Calculated properties

LAK on r2SCAN geometries gives a Zn atom (neighbours O at 1.91, 1.94, 1.98 and 2.02 Å; nearest metal Zn at 2.94 Å; 4.19 Å from the defect) at an O vacancy (charge +1; the missing O was bonded to 2 Ga and 2 Zn; nearest metals Zn at 1.8 Å, Zn at 1.8 Å, Ga at 2.1 Å, Ga at 2.4 Å and Ga at 3.5 Å) in gallium zinc oxide (amorphous, 2 Ga per 1 Zn) (remark: a learned potential made the glass; this form is never the stable one in HSE06) a s-channel spin population in the atom's projector augmented-wave sphere of 0.006 electrons, a spin-up minus spin-down p occupancy of the atom's PAW sphere of 0.004 electrons and a local d spin magnetization in the PAW sphere of 0.001 electrons.